{"compound": "hexagonal CsZnAs(11-20) surface", "space_group": "P-6m2, #187", "system": "slab thickness = 4.2 Å", "method": "HISS+SOC", "EA [eV]": 1.36}
{"compound": "orthorhombic Mg2ZnS2Se", "space_group": "Cmc21, #36", "system": "bismuth substituting for zinc (BiZn), 1 out of 8", "method": "r2SCAN meta-GGA", "substitution energy E_sub [eV]": 3.12}